Calculated properties

tetragonal BaLaTi2O6 (space group P4/mmm), neutral oxygen vacancy (VO) (site 2 of 3), 30-site supercell; r2SCAN meta-GGA; DOS near EF (about ±0.4 eV) 0.329 states/eV per atom